Calculated properties

We ran r2SCAN ΔSCF on a Zn atom (neighbours O at 1.89, 2.00, 2.02 and 2.06 Å; nearest metal In at 2.98 Å; 3.1 Å from the defect) at an O vacancy (charge +2; the missing O was bonded to 2 In and 1 Ga; nearest metals In at 2.0 Å, Ga at 2.1 Å, In at 2.7 Å, Zn at 3.1 Å and Ga at 3.1 Å) in amorphous In-Ga-Zn oxide (In:Ga:Zn = 4:1:1) (remark: not checked against measurements; a learned potential made the glass; without the cell's charged background, about 0.2 eV higher per unit of positive charge) and found that its Zn 2p binding energy relative to the average for zinc in the defect-free film is 0.23 eV.